First-principles data

According to ωB97M-V/C-PCM//B3LYP-D4, the aqueous cleavage of the Si-O bond of Si(SiH3)3-OH (a cluster model of silicon) by F⁻ (3 further explicit waters, etchant at 1 mol/L, associative path) (remark: this method missed its lab check) has a Gibbs energy of the reactant complex relative to the separated reactants (25 °C) of 19.4 kJ/mol, a Gibbs energy of the first transition state relative to the separated reactants (Si-F forms, 25 °C) of 39.5 kJ/mol, a Gibbs energy of the intermediate relative to the separated reactants (adduct, 25 °C) of 31.7 kJ/mol, a Gibbs energy of the second transition state relative to the separated reactants (Si-O breaks and 2 H transfers, 25 °C) of 76.1 kJ/mol and a Gibbs energy of the product complex relative to the separated reactants (25 °C) of 31.9 kJ/mol. According to r2SCAN on r2SCAN+rVV10 geometries, the reaction Si-CH3 + H2 → Si-H + CH4 of one molecule with one Si-CH3 bond in organosilicate glass (SiCOH) with one methyl group to each Si (modelled as Si22C22O33H66) (mean over 3 typical bonds) (remark: barely checked against measurements; the glass is a bond-switching model; probably about 0.2 eV too low, to judge by coupled cluster on molecules) has a transition-state energy (relative to the free gas and the empty glass) of 3.10 eV and an activation barrier (from the molecule's lowest state beside the bond) of 3.05 eV.